Computed values

H–Si(100)(2×1) with one Si–H bond per dimer atom, band of the Si-B stretch of BH bonded to B and Si (mixed with the motion of the slab's own bonds; one mode per cell) at the reacting site after the step Si-H* + B2H6 → Si-B2H5* + H2, A$_{cell}$ = 1.2 nm² / PBEsol (remark: not checked against measurements; the product may have lower forms) / surface-normal component of the infrared intensity per cell 1.3 km/mol
surface-hydroxylated α-Al$_2$O$_3$(0001) with bridge-bonded OH at an areal density of 15.3 nm⁻², band of the symmetric C-H stretch of CH3 bonded to Si (2 modes per cell) at the reacting site before the step O-H* + O-SiMe2(NMe2)* → (O)2SiMe2* + HNMe2 (earlier: SiMe2(NMe2)2 binds at O-H and loses NMe2 as HNMe2), A$_{cell}$ = 1.4 nm² / r²SCAN+rVV10 (remark: not checked against measurements) / surface-normal component of the infrared intensity per cell 6.1 km/mol
bare buckled-dimer Ge(100)-p(2×2) surface, band of the Ge-Cl stretch of Cl bonded to Ge (2 modes per cell) at the reacting site after the step MoO2Cl* → MoO2* + Cl* (earlier: MoO2Cl2 dissociates at its bond to Cl), A$_{cell}$ = 1.3 nm² / PBEsol (remark: not checked against measurements; the product may have lower forms) / surface-normal component of the infrared intensity per cell 22 km/mol
(101) surface of α-cristobalite SiO$_2$ with 4.9 Q³ silanols/nm², band of the bend of OH bonded to Si (mixed with the Si-O stretch of OH bonded to Si; motion of the slab's own bonds; one mode per cell) at the reacting site before the step O-H* + Hf(MeCp)2Me(OMe) → O-Hf(MeCp)2Me* + MeOH, A$_{cell}$ = 1.6 nm² / r²SCAN+rVV10 (remark: not checked against measurements) / surface-normal component of the infrared intensity per cell 5.8 km/mol